{"formula": "ZrTiCu", "sg": "Cm", "xc": "PET-OMat-S (machine-learned potential)", "volume [Å³ per atom]": 17.4}
{"formula": "triclinic PdHf2S6", "sg": "P-1", "xc": "PBEsol", "volume [Å³ per atom]": 20.2}
{"formula": "tetragonal RaFAt", "sg": "P4/nmm", "xc": "PET-MAD-S 1.6 (machine-learned potential)", "volume [Å³ per atom]": 35.0}
{"formula": "LiCu2TaSeS3", "sg": "Cm", "xc": "WC", "volume [Å³ per atom]": 23.2}
{"formula": "monoclinic RbCsO2Cl", "sg": "Cm", "xc": "MACE-MPA-0 (machine-learned potential)", "volume [Å³ per atom]": 31.2}
{"formula": "monoclinic ordered WS1.5Te0.5", "sg": "C2/m", "xc": "PET-OMAD-S+D3(BJ) (machine-learned potential)", "volume [Å³ per atom]": 18.1}
{"formula": "orthorhombic BiNiZr", "sg": "Cmcm", "xc": "r2SCAN+rVV10", "volume [Å³ per atom]": 22.0}
{"formula": "Pb2CdSSe2", "sg": "C2", "xc": "PET-OMAD-S (machine-learned potential)", "volume [Å³ per atom]": 25.4}
{"formula": "scheelite LuNbO4", "sg": "I41/a", "xc": "r2SCAN", "volume [Å³ per atom]": 11.9}
{"formula": "orthorhombic Ni6CoFe", "sg": "Cmcm", "xc": "r2SCAN", "volume [Å³ per atom]": 10.7}
{"formula": "tetragonal Ru4MnV5", "sg": "P4/mmm", "xc": "r2SCAN", "volume [Å³ per atom]": 13.0}
{"formula": "triclinic GaAg2PdF6", "sg": "P-1", "xc": "SevenNet-l3i5 (machine-learned potential)", "volume [Å³ per atom]": 14.1}
{"formula": "V2WSi6", "sg": "C222", "xc": "r2SCAN", "volume [Å³ per atom]": 12.8}
{"formula": "Ti2Nb3N5", "sg": "C2/m", "xc": "PET-MAD-S 1.6 (machine-learned potential)", "volume [Å³ per atom]": 10.3}
{"formula": "orthorhombic Bi2NiRbCs", "sg": "Cmcm", "xc": "PET-OMat-S+D3(BJ) (machine-learned potential)", "volume [Å³ per atom]": 35.7}
{"formula": "orthorhombic CrMn4Ta", "sg": "Amm2", "xc": "PET-OMat-S (machine-learned potential)", "volume [Å³ per atom]": 12.5}